Simulation summary

We ran r2SCAN+rVV10 on Ag3NpI8 [R-3m] and found that its closest Ag–I contact distance is 2.87 Å and its closest Np–I contact distance is 3.01 Å.

When NiAgSb4 [#14] is calculated with DFT (r2SCAN), the closest Ni–Sb contact distance is 2.54 Å and the closest Ag–Sb contact distance is 2.77 Å.

When MgPt2Ga [#123] is calculated with DFT (r2SCAN), the closest Mg–Pt contact distance is 2.72 Å and the closest Pt–Ga contact distance is 2.72 Å.

When Ti4CBi2 [I4/mmm] is calculated with DFT (r2SCAN), the closest Ti–C contact distance is 2.07 Å and the closest Ti–Bi contact distance is 2.99 Å.

We ran r2SCAN+U on Cs3SrPu2O9 [Cm] and found that its closest Pu–O contact distance is 1.90 Å, its closest Sr–O contact distance is 2.44 Å and its closest Cs–O contact distance is 3.08 Å.

When RbLa(SO4)2 [#13] is calculated with DFT (r2SCAN), the closest S–O contact distance is 1.45 Å, the closest La–O contact distance is 2.43 Å and the closest Rb–O contact distance is 3.00 Å.

We ran DFT (r2SCAN) on Pu3BiH3 [#223] and found that its closest Pu–H contact distance is 2.25 Å and its closest Pu–Bi contact distance is 3.57 Å.

When Ni5Rh2Pd2 [#2] is calculated with DFT (r2SCAN), the first-neighbor distance r(Ni–Ni) is 2.52 Å, the closest Ni–Rh contact distance is 2.52 Å and the closest Ni–Pd contact distance is 2.55 Å.

We ran r2SCAN+U on LaMnO4 [I41/amd] and found that its closest Mn–O contact distance is 1.69 Å and its closest La–O contact distance is 2.47 Å.

When AuBe5-type ZrNi5 is calculated with DFT (r2SCAN), the first-neighbor distance r(Ni–Ni) is 2.32 Å and the closest Zr–Ni contact distance is 2.76 Å.

We ran DFT (r2SCAN) on Ba2SrPt [#52] and found that its closest Sr–Pt contact distance is 3.04 Å and its closest Ba–Pt contact distance is 3.10 Å.

When Sr4CoIr3O12 [#2] is calculated with r2SCAN+U, the closest Ir–O contact distance is 1.92 Å, the closest Co–O contact distance is 2.03 Å and the closest Sr–O contact distance is 2.45 Å.

When Lu3O4Br [#63] is calculated with DFT (r2SCAN), the closest Lu–O contact distance is 2.12 Å and the closest Lu–Br contact distance is 3.15 Å.

When LuZrF7 [#4] is calculated with DFT (r2SCAN), the closest Zr–F contact distance is 2.00 Å and the closest Lu–F contact distance is 2.13 Å.

When Sc4Ni2RhGa [#166] is calculated with DFT (r2SCAN), the closest Sc–Rh contact distance is 2.72 Å, the closest Sc–Ni contact distance is 2.75 Å and the closest Sc–Ga contact distance is 2.81 Å.

When Fe5Co6Ga [#71] is calculated with DFT (r2SCAN), the closest Fe–Co contact distance is 2.44 Å and the closest Co–Ga contact distance is 2.48 Å.

We ran r2SCAN+rVV10 on Cs2LiAcCl6 [#225] and found that its closest Li–Cl contact distance is 2.54 Å, its closest Ac–Cl contact distance is 2.84 Å and its closest Cs–Cl contact distance is 3.81 Å.

When Ni5Zn2Ge [#139] is calculated with DFT (r2SCAN), the closest Ni–Ge contact distance is 2.46 Å, the first-neighbor distance r(Ni–Ni) is 2.46 Å and the closest Ni–Zn contact distance is 2.48 Å.

We ran DFT (r2SCAN) on ScZrCu3 [C2/m] and found that its first-neighbor distance r(Cu–Cu) is 2.33 Å, its closest Zr–Cu contact distance is 2.63 Å and its closest Sc–Cu contact distance is 2.66 Å.

When Ca2Pd4AgAs3 [#115] is calculated with DFT (r2SCAN), the closest Pd–As contact distance is 2.38 Å, the closest Pd–Ag contact distance is 2.63 Å and the closest Ca–Pd contact distance is 3.22 Å.

We ran r2SCAN+rVV10 on La6P2NTe3 [#12] and found that its closest La–N contact distance is 2.73 Å, its closest La–P contact distance is 2.95 Å and its closest La–Te contact distance is 3.22 Å.

When HgSiSe2 [#140] is calculated with r2SCAN+rVV10, the closest Si–Se contact distance is 2.29 Å and the first-neighbor distance r(Hg–Hg) is 2.89 Å.

When CaWON2 [P1] is calculated with DFT (r2SCAN), the closest W–N contact distance is 1.79 Å, the closest W–O contact distance is 1.87 Å and the closest Ca–O contact distance is 2.27 Å.

When InSn4Se5 [#71] is calculated with r2SCAN+rVV10, the closest In–Se contact distance is 2.96 Å and the closest Sn–Se contact distance is 2.97 Å.